When Cd2Mg2SeTe3 in R3m is calculated with r²SCAN, the minimum optical phonon frequency ω_min at the Γ point (imaginary modes negative) is 25.46 cm⁻¹, the average high-frequency dielectric constant is 5.924 and the direction-averaged n(0) is 2.434.
We ran r²SCAN on Hf3ZrSn2 in P-4m2 and found that its minimum optical phonon frequency ω_min at the Γ point (imaginary modes negative) is 60.74 cm⁻¹.
When Na3TaSe4 in I-42m is calculated with GGA-PBEsol, the reciprocal of the direction-averaged inverse hole effective mass is 1.710 m₀, the G_VRH is 3.74 GPa, the aggregate Young's modulus Y (VRH) is 10.56 GPa, the C11 is 26.84 GPa, the C12 is 17.49 GPa and the C13 is 17.49 GPa.
We ran HSE on Ba2Y2Zn3Ag5 in P1 and found that its calculated energy gap is 0.00 eV.
When Mg2YNbO6 in R3 (on the lattice of Mg2ScNbO6) is calculated with GGA-PBEsol (remark: without LO-TO splitting), the highest optical phonon frequency at Γ is 755 cm⁻¹.
We ran vdW-DF3-opt2 on InGaSSe in P6_3mc and found that its volume is 25.5 Å³ per atom.
When In2HfBr6 in C2/m is calculated with GGA-PBEsol, the ΔHf is -1.21 eV atom⁻¹.
We ran revPBE0 on KBeAs in P-6m2 and found that its calculated direct band gap is 2.636 eV.
We ran vdW-DF3-opt1 on Zr2S3Se in Pm and found that its ΔHf is -1.64 eV atom⁻¹.
When LiYSSe in R3m is calculated with PET-OMAD-S+D3(BJ) (machine-learned potential), the volume is 19.8 Å³ per atom.
When Ca4ZnO5 in I4 is calculated with HISS, the calculated direct band gap is 5.996 eV, the G_VRH is 73.69 GPa, the aggregate Young's modulus Y (VRH) is 183.8 GPa, the C11 is 227.7 GPa, the C12 is 94.37 GPa and the C13 is 66.11 GPa.
We ran GGA-PBEsol on Ga4AlPAs4 in R3m and found that its volume is 22.2 Å³ per atom.
We ran HSE on BaMgAl3 in F222 and found that its calculated energy gap is 0.00 eV.
We ran r2SCAN+rVV10 on MoN2F4 in P-1 (under uniaxial strain of -0.8% in the [100] direction) and found that its cell parameter a is 3.237 angstrom, its lattice constant b is 4.496 angstrom, its cell length c is 7.574 angstrom, its D_calc is 3.038 g cm⁻³, its average nearest-neighbor distance is 1.685 angstrom and its shortest bond length from F to its first coordination sphere is 1.875 angstrom.
When Sr2Zn4AlInSi2 in C2 is calculated with GGA-PBEsol, the volume is 19.8 Å³ per atom.
When NaK2I3 in I4/mmm is calculated with HSE, the calculated direct band gap is 4.670 eV and the reciprocal of the direction-averaged inverse hole effective mass is 1.097 m₀.